YSc(AsO₄)₂ in I4̄m2, temp. 300 K by r²SCAN -> frequency below which phonons contribute 50% of κL 79 cm-1, frequency below which phonons contribute 90% of κL 207 cm-1
Ba₄BiAsO in I4mm, temp. 300 K by r2SCAN+rVV10 -> frequency below which phonons contribute 50% of κL 27 cm-1, frequency below which phonons contribute 90% of κL 242 cm-1
barium metaniobate (BaNb₂O₆) in Pbam, temp. 300 K by r²SCAN -> frequency below which phonons contribute 50% of κL 113 cm-1, frequency below which phonons contribute 90% of κL 345 cm-1
pyrite-type MgSe₂, temp. 300 K by r²SCAN -> frequency below which phonons contribute 50% of κL 65 cm-1, frequency below which phonons contribute 90% of κL 104 cm-1